r2SCAN molecular dynamics predicts that the recoil ejection of Zn(SH) from the surface of zinc-blende ZnS(110), with one H2S for each top Zn, a third of them split into SH and H (kick along the outward normal to the group Zn(SH) as a whole, which has 3 Zn-S bonds to the surface and whose Zn lies 2.71 Å below the highest atom, 1.22 nm² cell at 0 K, one trajectory after a recoil of 10.83 eV) has a maximum pull-back force F<sub>max</sub>(Zn(SH)) of 2.47 eV/Å, a height gain of the Zn(SH) at peak restoring force of 1.65 angstrom, a Zn(SH) exit angle relative to the normal as it clears the surface of 55 deg, a translational kinetic energy of Zn(SH) parallel to the surface at the moment of escape of 0.85 eV, a rotational and vibrational kinetic energy of Zn(SH) on leaving the surface of 0.34 eV and a total kinetic energy of the slab atoms at the moment the Zn(SH) comes clear of 1.25 eV.